RbSmS2 (R-3m) was studied in r2SCAN+rVV10, where its modulus of rigidity equals 29 GPa and its Young modulus equals 71 GPa.
Within RPBE, the (001) surface of MgTi4N5 (I4/m) is found to have a nitrogen adsorption energy calculated with the RPBE functional of 1.39 eV.
Within r2SCAN+rVV10, Sn2P2Se6 (P21/c) is found to have a modulus of rigidity of 15 GPa and a Young modulus of 37 GPa.
Within r²SCAN, Fe4Ni15As (P4/mmm) is found to have a volume of 10.9 Å³ per atom.